compound  symmetry  case  theory  remark  result
Hg2Zn3S2Te3  Imm2, no. 44  (010) surface plane, film thickness 8.5 Å  MS0  -  electron affinity 4.11 eV
Cs4CaF5  I4/m  neutral Ca interstitial, 30-atom cell  r2SCAN meta-GGA  -  density of states within about 0.4 eV of the Fermi level 0.192 states/eV per atom
WMo3S4Se4  Pmm2  Te substituting for Se (next to 3 Mo), 1 in 8  TPSSh  -  computed widest gap near the Fermi level 1.268 eV; computed gap between filled and empty levels 1.268 eV
CoPd3Se6 (cobalt palladium selenide)  R-3, no. 148  -  vdW-DF-C09  -  formation energy -0.25 eV/atom
CuGaSiSe4  I-4, no. 82  neutral copper vacancy, supercell of 35 atoms  HSE06 hybrid DFT  -  computed widest gap near the Fermi level 2.781 eV; computed gap between filled and empty levels 0.000 eV
VNb4O12 (vanadium niobium oxide)  P1, no. 1  -  r2SCAN meta-GGA  -  computed widest gap near the Fermi level 1.488 eV; computed gap between filled and empty levels 1.048 eV
HgZnS2  Pna21  As substituting for S (site 1 of 2), 1 in 16  r2SCAN meta-GGA  -  substitution energy 2.16 eV
NbCrTe5 (niobium chromium telluride)  P2_1/m, no. 11  (010) surface plane, film thickness 7.6 Å  GGA-PBEsol  -  density of states within about 0.2 eV of the Fermi level 0.332 states/eV per atom; spin polarisation near the Fermi level 16.80 %; largest spin moment on one atom 2.904 μB
ordered Sn0.125Ge0.625Si0.25  Amm2, no. 38  arsenic-on-silicon substitution, on 1 of 8 sublattice sites  HSE06 hybrid DFT  doubtful  substitution energy 0.47 eV
Hf2ZrNi  P4/mmm  -  HSE06 hybrid DFT  doubtful: it includes the strain energy of another functional's geometry  formation energy -0.15 eV/atom
Rh-Ni-Cu compound RhNi4Cu4  I4/mmm, no. 139  (100) surface plane, film thickness 7.6 Å  WC  -  work function 4.37 eV
Ta-V-Mo compound Ta2V3Mo  R-3m, no. 166  -  PET-OMAD-S (machine-learned potential)  -  formation energy -0.12 eV/atom
ordered Sn0.125Ge0.875  P-4m2, no. 115  neutral tin vacancy, in the germanium-rich limit, using a cell of 32 atoms  r2SCAN+rVV10  doubtful: it includes the strain energy of another functional's geometry  formation energy 2.84 eV
HgGa2S2Se2  C2  As substituting for Se, 10% As  r2SCAN meta-GGA  -  lattice constant a 7.937 Å; lattice constant b 10.57 Å; lattice constant c 5.663 Å; mean distance from the doped site to its 3 nearest neighbours 2.468 Å; change in volume per atom 0.529 %
AcSbOSe2  P4/nmm  sheet, 1 layer  HSE06+D3(BJ)  -  ionization potential 5.27 eV
Y2In3  Fdd2  Ga substituting for In (11-fold site), 1 in 18  r2SCAN meta-GGA  -  density of states within about 0.4 eV of the Fermi level 0.654 states/eV per atom